- tetragonal CoMn4Ta5 (P4/mmm): r2SCAN meta-GGA (remark: metallic, and in good metals electrons carry most of the heat) bulk over shear modulus 2.04, longitudinal sound speed 5.42 km/s, transverse sound speed 2.95 km/s, mean sound speed 3.29 km/s, Debye temperature 404 K, minimum lattice thermal conductivity 1.1 W/(m K)
- cubic Rh2MnTe4 (Fd-3m): r²SCAN+rVV10 energy of formation -0.45 eV/atom
- tetragonal SnAu3Ba2Ge4 (P-4m2): r2SCAN meta-GGA electrons per atom (filled shells, Sn 5p) 2.6, band centre from the Fermi level (filled shells, Sn 5p) -3.98 eV, electrons per atom (filled shells, Ge 4s) 1.7, band centre from the Fermi level (filled shells, Ge 4s) -8.31 eV, electrons per atom (filled shells, Ge 4p) 3.1, band centre from the Fermi level (filled shells, Ge 4p) -3.02 eV
- orthorhombic FeCoNiO4 (Imma): HSE06 hybrid DFT calculated least direct gap 2.61 eV